According to r2SCAN, InAl5P2Sb4 (space group Cm) has a unit cell dimension a of 18.52 Å, a unit-cell edge length b of 4.241 Å, a lattice parameter c of 8.519 Å, a density of 4.077 g/cm^3, an average nearest-neighbor distance ⟨dNN⟩ of 2.521 Å and an angle between the a and c axes of the conventional cell of 103.6 deg.
At the PBEsol level, ZnCu2CrN (space group #123) ((001) biaxial strain, ε = -4.5%) shows a unit cell dimension a of 3.703 Å, a lattice parameter c of 3.850 Å, a density of 8.130 g/cm^3, an average nearest-neighbor distance ⟨dNN⟩ of 2.020 Å, a distance from chromium to the closest atom in its first coordination shell of 1.925 Å and a d_max from Cr to its first coordination shell of 1.925 Å.
At the r2SCAN level, AlGa5P2Sb4 (space group #5) ((001) biaxial strain, ε = -2.4%) shows a unit cell dimension a of 17.21 Å, a unit-cell edge length b of 5.779 Å, a lattice parameter c of 6.026 Å, a density of 5.125 g/cm^3, an average nearest-neighbor distance ⟨dNN⟩ of 2.451 Å and a distance from phosphorus to the closest atom in its first coordination shell of 2.370 Å.
According to PBEsol, Bi2Sr4O (space group #107) has a unit cell dimension a of 4.962 Å, a lattice parameter c of 17.52 Å, a density of 6.037 g/cm^3 and an average nearest-neighbor distance ⟨dNN⟩ of 2.877 Å.
At the r2SCAN level, Al4Cu5Ni (space group #156) shows a unit cell dimension a of 2.668 Å, a lattice parameter c of 21.02 Å, a density of 6.207 g/cm^3 and an average nearest-neighbor distance ⟨dNN⟩ of 2.549 Å.
At the r2SCAN level, PtCdBa (space group #129) ((001) biaxial strain, ε = +1.2%) shows a unit cell dimension a of 4.580 Å, a lattice parameter c of 7.891 Å, a density of 8.927 g/cm^3, an average nearest-neighbor distance ⟨dNN⟩ of 3.039 Å, a distance from platinum to the closest atom in its first coordination shell of 2.867 Å and a d_max from Pt to its first coordination shell of 2.867 Å.
According to PBEsol, LuNb2Al4 (space group I4/mmm) has a unit cell dimension a of 6.794 Å, a lattice parameter c of 5.416 Å, a density of 6.225 g/cm^3 and an average nearest-neighbor distance ⟨dNN⟩ of 2.707 Å.
According to r2SCAN+rVV10, Ni3Se4 (space group #166) has a unit cell dimension a of 3.545 Å, a lattice parameter c of 33.07 Å, a density of 6.810 g/cm^3 and an average nearest-neighbor distance ⟨dNN⟩ of 2.330 Å. In experiments on Ni3Se4 (trüstedtite, Fd-3m), the density is 6.65 g/cm³.
According to r2SCAN, Nb7C2N5 (space group #71) ((010) biaxial strain, ε = +2%) has a unit cell dimension a of 3.185 Å, a unit-cell edge length b of 4.353 Å, a lattice parameter c of 22.67 Å, a density of 7.864 g/cm^3, an average nearest-neighbor distance ⟨dNN⟩ of 2.185 Å and a distance from nitrogen to the closest atom in its first coordination shell of 2.177 Å.
According to r2SCAN, Ge3Si4C5 (space group P3m1) has a unit cell dimension a of 3.052 Å, a lattice parameter c of 18.82 Å, a density of 4.268 g/cm^3 and an average nearest-neighbor distance ⟨dNN⟩ of 1.945 Å.
According to PBEsol, Pu2O2S (space group #164) has a unit cell dimension a of 3.811 Å, a lattice parameter c of 6.542 Å, a density of 11.14 g/cm^3, an average nearest-neighbor distance ⟨dNN⟩ of 2.399 Å, a distance from sulfur to the closest atom in its first coordination shell of 2.839 Å and a d_max from S to its first coordination shell of 2.839 Å. Measurements on it find a = 3.927, c = 6.768 Å (A-type rare earth oxide) and a density of 9.95 g/cm³ (X-ray).
According to r2SCAN+D3(BJ), Mo3TaSe6Te2 (space group #8) (uniaxially strained by -1% along [100]) has a unit cell dimension a of 26.84 Å, a unit-cell edge length b of 3.402 Å, a lattice parameter c of 5.886 Å, a density of 7.565 g/cm^3, an average nearest-neighbor distance ⟨dNN⟩ of 2.570 Å and a distance from molybdenum to the closest atom in its first coordination shell of 2.531 Å.
At the HSE06 level, CdNa4As2 (space group #166) ((0001) biaxial strain, ε = +1.2%) shows a unit cell dimension a of 5.198 Å, a lattice parameter c of 26.28 Å, a density of 2.870 g/cm^3, an average nearest-neighbor distance ⟨dNN⟩ of 2.786 Å, a distance from arsenic to the closest atom in its first coordination shell of 2.491 Å and a d_max from As to its first coordination shell of 2.491 Å.
At the r2SCAN level, Cu2KRb3Sb2 (space group #6) shows a unit cell dimension a of 6.544 Å, a unit-cell edge length b of 6.520 Å, a lattice parameter c of 6.996 Å, a density of 3.907 g/cm^3, an average nearest-neighbor distance ⟨dNN⟩ of 3.057 Å and an angle between the a and c axes of the conventional cell of 108.5 deg.
At the r2SCAN level, Ti2Ag (space group I4/mmm) shows a unit cell dimension a of 2.938 Å, a lattice parameter c of 11.89 Å, a density of 6.587 g/cm^3 and an average nearest-neighbor distance ⟨dNN⟩ of 2.832 Å. In the lab, Ti2Ag (I4/mmm) shows a = 2.96, c = 11.85 Å (MoSi2 type (C11b), converted to the accepted unit cell).
According to r2SCAN, Cu4SiGeTe6 (space group #8) ((100) biaxial strain, ε = -0.8%) has a unit cell dimension a of 7.313 Å, a unit-cell edge length b of 12.48 Å, a lattice parameter c of 7.229 Å, a density of 5.931 g/cm^3, an average nearest-neighbor distance ⟨dNN⟩ of 2.540 Å and a distance from germanium to the closest atom in its first coordination shell of 2.594 Å.